DFT results

Compound & Symmetry & Theory & Volume [Å³ per atom] \\
\hline
monoclinic ordered SnS₀.₅Se₁.₅ & C2/m & LDA & 24 \\
Ga3AlN3P & Cm & r²SCAN & 13 \\